Calculated properties

| compound | space group | system | method | formation energy [eV] |
|---|---|---|---|---|
| intermetallic Mg$_{5}$Sn$_{2}$ | C2/c | V$_{\mathrm{Mg}}$ (q = 0) center (11-fold site), 28-atom simulation cell, Mg-rich chemical potentials | r2SCAN meta-GGA | 0.18 |